Simulation summary

We ran HSE06 on r²SCAN geometries on an O atom (bonded to 3 In and 1 Ga; 3.47 Å from the defect) at an O vacancy (charge 0; the missing O was bonded to 1 In and 2 Ga; nearest metals Ga at 1.2 Å, In at 2.2 Å, Ga at 2.6 Å, Ga at 2.8 Å and Ga at 3.5 Å) in amorphous In-Ga oxide (In:Ga = 1:2) (remark: such values missed their lab check; a learned potential made the glass) and found that its quadrupole coupling C_Q of ¹⁷O is 2.33 MHz.
We ran HSE06 on r²SCAN geometries on an O atom (bonded to 3 Ga; 3.65 Å from the defect) at an O vacancy holding two H (charge 0; as two H on metals; the missing O was bonded to 3 Ga; nearest metals Ga at 1.6 Å, Ga at 2.0 Å, Ga at 2.1 Å, Ga at 3.0 Å and Ga at 3.6 Å) in amorphous form of Ga<sub>2</sub>O<sub>3</sub> (remark: such values missed their lab check; a learned potential made the glass) and found that its quadrupole coupling C_Q of ¹⁷O is 5.38 MHz.
When an O atom (of a hydroxyl; neighbours Ga at 1.84 Å (which has 4 O), Ga at 1.88 Å (4 O); H at 0.996 Å; 1.0 Å from the defect) at interstitial H (charge -1; as a hydroxyl; nearest metals Ga at 2.4 Å, Ga at 2.5 Å, Zn at 2.8 Å, Ga at 2.8 Å and Zn at 3.3 Å) in amorphous gallium-zinc oxide (1:2 Ga:Zn) is calculated with HSE06 on r²SCAN geometries (remark: such values missed their lab check; a learned potential made the glass; it may ionize in a larger cell; metals trap two of the electrons, and in HSE06 such forms are almost never as stable as charge +1; includes a lasting rearrangement of the glass), the quadrupole coupling C_Q of ¹⁷O is 7.21 MHz and the field-gradient asymmetry η is 0.49.
We ran LAK on r²SCAN geometries on an O atom (bonded to 1 In, 1 Ga and 1 Zn at 1.82 to 2.11 Å) in amorphous In-Ga-Zn-O (In:Ga:Zn = 3:1:1) (defect-free, melt-quenched sample 7) (remark: such values missed their lab check; a learned potential made the glass) and found that its quadrupole coupling C_Q of ¹⁷O is 4.80 MHz.
We ran LAK on r²SCAN geometries on an O atom (bonded to 2 In, 1 Ga and 1 Zn; 2.73 Å from the defect) at interstitial H (charge -1; as H on metal; nearest metals Ga at 1.6 Å, Zn at 1.8 Å, Ga at 2.8 Å, Ga at 2.9 Å and In at 3.1 Å) in amorphous In-Ga-Zn oxide (In:Ga:Zn = 1:4:1) (remark: such values missed their lab check; a learned potential made the glass; usually not the lowest form at this charge; includes a lasting rearrangement of the glass) and found that its quadrupole coupling C_Q of ¹⁷O is 2.58 MHz.
We ran HSE06 on r²SCAN geometries on an O atom (bonded to 2 In and 2 Zn; to 3 In and 1 Zn without the defect; 3.34 Å from the defect) at an O vacancy (charge 0; the missing O was bonded to 4 In; nearest metals In at 1.8 Å, In at 2.0 Å, In at 2.4 Å, In at 2.7 Å and In at 3.9 Å) in amorphous In-Ga-Zn oxide (In:Ga:Zn = 10:1:1) (remark: such values missed their lab check; a learned potential made the glass) and found that its quadrupole coupling C_Q of ¹⁷O is -2.78 MHz.
When an O atom (bonded to 1 In, 1 Ga and 2 Zn at 1.86 to 2.25 Å) in amorphous In-Ga-Zn-O (In:Ga:Zn = 2:1:2) (defect-free, melt-quenched sample 7) is calculated with LAK on r²SCAN geometries (remark: such values missed their lab check; a learned potential made the glass), the quadrupole coupling C_Q of ¹⁷O is 1.58 MHz.
When an O atom (bonded to 1 In, 1 Ga and 2 Zn at 1.94 to 2.14 Å) in amorphous In-Ga-Zn-O (In:Ga:Zn = 2:1:3) (defect-free, melt-quenched sample 6) is calculated with LAK on r²SCAN geometries (remark: such values missed their lab check; a learned potential made the glass; the sign means little, as η is near 1), the quadrupole coupling C_Q of ¹⁷O is 3.78 MHz.
When an O atom (bonded to 1 In and 3 Zn; 2.94 Å from the defect) at interstitial H (charge -1; as H on metal; nearest metals Zn at 1.7 Å, In at 1.9 Å, Zn at 2.7 Å, Zn at 2.8 Å and Zn at 3.0 Å) in amorphous indium-zinc oxide (1:5 In:Zn) is calculated with LAK on r²SCAN geometries (remark: such values missed their lab check; a learned potential made the glass; usually not the lowest form at this charge; includes a lasting rearrangement of the glass; the sign means little, as η is near 1), the quadrupole coupling C_Q of ¹⁷O is 1.48 MHz.
When an O atom (bonded to 3 Zn; 3.12 Å from the defect) at interstitial H (charge -1; as a hydroxyl; nearest metals In at 2.5 Å, Zn at 2.5 Å, Zn at 2.6 Å, Zn at 2.6 Å and Zn at 2.7 Å) in amorphous indium-zinc oxide (1:3 In:Zn) is calculated with r2SCAN (remark: such values missed their lab check; a learned potential made the glass; it may ionize in a larger cell; metals trap two of the electrons, and in HSE06 such forms are almost never as stable as charge +1; includes a lasting rearrangement of the glass), the quadrupole coupling C_Q of ¹⁷O is 3.58 MHz and the field-gradient asymmetry η is 0.49.
We ran LAK on r²SCAN geometries on an O atom (bonded to 3 Ga; 3.77 Å from the defect) at an O vacancy holding two H (charge +2; as one H on metal and a hydroxyl; the missing O was bonded to 3 Ga; nearest metals Ga at 1.9 Å, Ga at 1.9 Å, Ga at 3.1 Å, Ga at 3.8 Å and Ga at 3.9 Å) in amorphous indium-gallium oxide (1:5 In:Ga) (remark: such values missed their lab check; a learned potential made the glass) and found that its quadrupole coupling C_Q of ¹⁷O is 4.00 MHz.
When an O atom (bonded to 2 In and 2 Zn; 2.70 Å from the defect) at interstitial H (charge -1; as H on metal; nearest metals In at 1.9 Å, In at 2.0 Å, Zn at 2.8 Å, In at 2.9 Å and Zn at 3.1 Å) in amorphous indium-zinc oxide (1:2 In:Zn) is calculated with r2SCAN (remark: such values missed their lab check; a learned potential made the glass; usually not the lowest form at this charge), the quadrupole coupling C_Q of ¹⁷O is -2.43 MHz and the field-gradient asymmetry η is 0.68.
We ran HSE06 on r²SCAN geometries on an O atom (bonded to 2 Ga; 2.71 Å from the defect) at an O vacancy with one H 2.8 Å away (charge -1; as H on metal; the missing O was bonded to 2 Ga and 1 Zn; the metals nearest to the vacant site are Ga at 1.5 Å, Ga at 1.5 Å, Zn at 2.6 Å, Ga at 3.5 Å and Zn at 3.5 Å) in amorphous gallium-zinc oxide (2:1 Ga:Zn) (remark: such values missed their lab check; a learned potential made the glass; metals trap two of the electrons) and found that its quadrupole coupling C_Q of ¹⁷O is -5.60 MHz.
When an O atom (bonded to 1 Ga and 3 Zn at 1.87 to 2.03 Å) in amorphous Ga-Zn oxide (Ga:Zn = 1:1) (defect-free, quenched sample 5) is calculated with r²SCAN with semicore states (remark: such values missed their lab check; a learned potential made the glass), the quadrupole coupling C_Q of ¹⁷O is -1.18 MHz.
We ran r2SCAN on an O atom (bonded to 2 In and 2 Zn; to 1 In, 1 Ga and 2 Zn without the defect; 3.17 Å from the defect) at an O vacancy with one H 4.2 Å away (charge -1; as H on metal; the missing O was bonded to 2 In and 1 Zn; the metals nearest to the vacant site are In at 1.6 Å, In at 1.8 Å, Zn at 2.2 Å, Zn at 2.6 Å and In at 3.4 Å) in amorphous InGaZnO4 of low density (5.24 g/cm³) (remark: such values missed their lab check; a learned potential made the glass; metals trap two of the electrons, and in HSE06 such forms are almost never as stable as charge +1) and found that its quadrupole coupling C_Q of ¹⁷O is 2.38 MHz and its field-gradient asymmetry η is 0.83.
When an O atom (bonded to 1 In and 2 Ga; to 2 In and 1 Ga without the defect; 1.83 Å from the defect) at interstitial H (charge -1; as a hydroxyl; nearest metals Ga at 2.4 Å, Zn at 2.6 Å, In at 2.8 Å, Ga at 3.0 Å and Ga at 3.1 Å) in amorphous In-Ga-Zn oxide (In:Ga:Zn = 2:3:1) is calculated with r2SCAN (remark: such values missed their lab check; a learned potential made the glass; metals trap two of the electrons, and in HSE06 such forms are almost never as stable as charge +1; includes a lasting rearrangement of the glass), the quadrupole coupling C_Q of ¹⁷O is 3.22 MHz and the field-gradient asymmetry η is 0.28.